With r²SCAN, we obtain for orthorhombic TlCd$_{2}$GaTe$_{4}$ (Ama2) a magnetic moment of 0.0 μB per atom.

Calculations on Cs2NaInH6 (Fm-3m) with r2SCANh yield a formation energy of -0.2 eV per atom.

With r²SCAN, we obtain for orthorhombic LiLuOF$_{2}$ (Pbcm) a density of 6.81 g/cm³ and a cohesive energy of 5.82 eV/atom.

Calculations on GeVO4 (I41md) with r2SCAN+rVV10 yield a volume of 9 Å³ per atom.

Calculations on tetragonal Cs$_{2}$BaI$_{4}$ (I$\bar{4}$2d) with HSE06 yield a theoretical least direct gap of 4.75 eV.

Calculations on cubic YThFe$_{4}$ (F$\bar{4}$3m) with r²SCAN yield a formation energy of 0.1 eV per atom.

With HSE06, we obtain for LuCd2NbO6 (P21/c) a theoretical band gap of 4.1 eV.

Calculations on orthorhombic Co$_{3}$TeSe$_{2}$ (Pmmn) (double counting: fixed, kelvin: 600) with PBEsol+DMFT at 600 K with a fixed double counting yield a magnetic ions' share of the states at the poorer edge of the gap by DMFT, taken as 0 if there is no gap or a wide band sets it of 0.0 %.

With r²SCAN, we obtain for NaCr3O8 (C2/m) a volume of 13 Å³ per atom.

With r2SCAN+rVV10, we obtain for monoclinic RbY$_{2}$SbS$_{5}$ (C2/m) a volume of 27 Å³ per atom.

Calculations on K5AuO2I2 (Pbam) with HSE06 yield a theoretical least direct gap of 3.45 eV.

With r²SCAN, we obtain for orthorhombic Lu$_{3}$Ge$_{4}$ (Cmcm) a formation energy of -0.8 eV per atom.

With PBEsol, we obtain for hexagonal Zr$_{3}$Nb$_{2}$GaAl$_{3}$ (P6$_{3}$/mcm) a density of 6.22 g/cm³ and a states at Fermi level of 0.72 per eV per atom.

With r2SCAN+rVV10, we obtain for cubic NiSeS (P2$_{1}$3) a formation energy of -0.4 eV per atom.

With r²SCAN, we obtain for triclinic Na$_{2}$MnF$_{4}$ (P1) (remark: the magnetic order is undecided) a largest atomic moment of 4.24 μB, a magnetisation of 0.21 T and a lead of parallel spins over the best other order of -22 meV per magnetic atom.

With r²SCAN, we obtain for orthorhombic Mn$_{5}$Ge$_{3}$N$_{8}$ (P222$_{1}$) a theoretical band gap of 0.0 eV.